Computed values

Formula	Symmetry	System	Theory	Remark	Result
LaZn2GaGe	Imm2	-	r2SCAN	-	atomic volume 20 Å³/atom
Sr2CdO3	Imm2	(001)-plane biaxial strain: +1.6%	SevenNet-l3i5 (machine-learned potential)	-	lowest optical phonon frequency at Γ (imaginary shown as negative) 87.04 cm⁻¹
CoSi2Al6	P-62m	-	PBEsol+DMFT	-	largest long-lived d-shell local moment in the paramagnetic state 0.000 μ_B; max. instantaneous d moment 1.300 μ_B; quasiparticle mass enhancement 1.040
ordered Zn0.25Cd0.75Se	Amm2	-	HSE06	-	mean bond length at the Zn site for 4-fold coordination 2.513 Å
Ca3MgO4	Cmmm	[001] axis strained uniaxially by -0.8%	HSE06+BSE	-	BSE refractive index at 589 nm 2.012
Sr2Mo4SiGe3C2	I4mm	-	MACE-MPA-0 (machine-learned potential)	-	atomic volume 17 Å³/atom
CaGa2Se2Te2	Cccm	-	PBEsol	doubtful	orientationally averaged electronic relative permittivity ε_r,∞ 9.275; κ_l,avg (300 K) 1.209 W/(m K); orientation-averaged phonon thermal conductivity at room temperature for isotopically pure material 1.222 W/(m K); long-wavelength refractive index n_∞ averaged over polarisation directions 3.045
BaInCu2	R3m	-	HSE06	without LO-TO splitting	ω_max(Γ) 167 cm⁻¹
Y6Hg2AlIn3	I4mm	-	PET-MAD-S 1.6 (machine-learned potential)	-	lowest optical phonon frequency at Γ (imaginary shown as negative) 45.43 cm⁻¹
Mg2Sn2PAs3	C2	-	PBEsol	-	electron band mass 0.07 mₑ
GaAlNP	P3m1	[0001] axis strained uniaxially by +1.5%	r2SCAN	-	lowest optical phonon frequency at Γ (imaginary shown as negative) 121.5 cm⁻¹
MnRh2Ga	Fm-3m	+0.75% uniaxial strain along [001]	MACE-MPA-0 (machine-learned potential)	-	E(ε) − E(0) 0.324 meV per atom; uniaxial stress σ (positive in tension) 0.974 GPa
Cd5ZnTe2S2Se2	Cm	-	r2SCAN	-	atomic volume 28 Å³/atom
K2Mg2Si2O7	P-31m	-	PET-OMAD-S (machine-learned potential)	-	atomic volume 11 Å³/atom
W2RhAg	I4/mmm	-	SOGGA	-	density of electronic states g(E) within roughly 0.2 eV on either side of the Fermi level 0.924 states/eV per atom; average Fermi velocity 3.590 10⁵ m/s
BaGa2Po4	I422	-	r2SCAN	-	atomic volume 38 Å³/atom
Mg2HgSeTe2	P1	-	PET-OMat-S (machine-learned potential)	-	highest Γ-point phonon frequency of the simulation cell 267.7 cm⁻¹
CsYW2O8	P-3m1	-	BLYP	-	atomic volume 24 Å³/atom
Ni9GaGe2	P-3m1	-	PET-OMat-S (machine-learned potential)	-	E_f -0.3 eV/atom
ordered Sn0.6Si0.4	Imm2	[010] axis strained uniaxially by +1%	SevenNet-l3i5 (machine-learned potential)	-	atomic volume 29 Å³/atom
NiSc2S4	C2/m	-	r2SCAN+rVV10	not the ground state	atomic volume 19 Å³/atom
BaSr2Ca2O5	C2/m	-	PBEsol	-	shear modulus (VRH average) 56.41 GPa; VRH-averaged elastic modulus E 141.0 GPa; highest Γ-point phonon frequency of the simulation cell 439.7 cm⁻¹; ΔE_mix vs. C2/m BaSr4O5 and C2/m BaCa4O5 13.70 meV per atom; ν (Hill average) 0.250; polycrystalline longitudinal elastic wave velocity v_l 5.918 km s⁻¹
Zr3N	P6322	-	PBEsol	-	room-temperature resistivity 52 μΩ·cm
CdHg3Se3Te	R3m	-	PBEsol	-	density ρ 7.448 g/cc; average nearest-neighbor distance 2.668 Å; length of lattice vector a 8.789 Å; unit-cell parameter c 10.79 Å; mean Hg-site bond distance (CN = 4) 2.698 Å